DFT results

compound	case	method	remark	0 K thermochemical threshold energy [eV]
gas-phase dissociative ionization e⁻ + Al(MeCp)Me2 → AlMe2 + MeCp⁺ + 2 e⁻	-	r²SCAN-D4//ωB97X-D3(BJ)	not checked against measurements; a ground state's spin is unsure	11.00
ClO$_2$⁺ + O + 2e⁻ channel in electron ionization of gaseous ClO$_3$	-	B2GP-PLYP-D3(BJ)//ωB97X-D3(BJ)	not checked against measurements	11.83
gas-phase dissociative electron attachment e⁻ + 2-C4F8 → CF3CFCCF3⁻ + F	parent molecule: (E)-octafluoro-2-butene	B2GP-PLYP-D3(BJ)//ωB97X-D3(BJ)	not checked against measurements	1.71
dissociative electron attachment to gas-phase TaHCl yielding H⁻ and TaCl	-	CCSD(T)//ωB97X-D3(BJ)	not checked against measurements; includes a large, rough spin-orbit shift; a ground state's spin is unsure	2.06
the gas-phase dissociative ionization e⁻ + SiMe2(NC4H8) → SiMe(NC4H8)⁺ + CH3 + 2 e⁻	ligand: pyrrolidino	r²SCAN-D4//ωB97X-D3(BJ)	not checked against measurements	9.27
the gas-phase dissociative ionization e⁻ + TaCl(NMe2) → TaCl⁺ + NMe2 + 2 e⁻	-	r²SCAN-D4//ωB97X-D3(BJ)	not checked against measurements; a ground state's spin is unsure	11.61
gas-phase dissociative ionization e⁻ + BiPh → Bi⁺ + Ph + 2 e⁻	-	ωB97M-V//ωB97X-D3(BJ)	not checked against measurements; an atom's spin-orbit lowering may be too small	9.54
the gas-phase ion-pair formation e⁻ + ZnMe(OSiH3) → ZnMe⁺ + SiH3O⁻ + e⁻	-	r²SCAN-D4//ωB97X-D3(BJ)	not checked against measurements	8.86